Calculations on SnBeK2Sb2 (R3m) with r2SCAN yield a V/N of 32.1 Å³/atom. With r2SCAN, we obtain for GaB2P3O12 (C2) a V/N of 11.6 Å³/atom. Calculations on YTiNbO6 (P21/c) with LDA yield a V/N of 11.2 Å³/atom. With PBEsol, we obtain for Ti3As (Pm-3n) a V/N of 15.2 Å³/atom. Calculations on TiBeC (P-6m2) with r2SCAN yield a V/N of 8.6 Å³/atom. With r2SCAN, we obtain for Ba2NdGaO5 (P21) a V/N of 17.3 Å³/atom. Calculations on ZrHfO4 (P21/c) with r2SCAN yield a V/N of 12.7 Å³/atom. Calculations on TiZr3Sb2 (P-4m2) with PBEsol yield a V/N of 20.9 Å³/atom.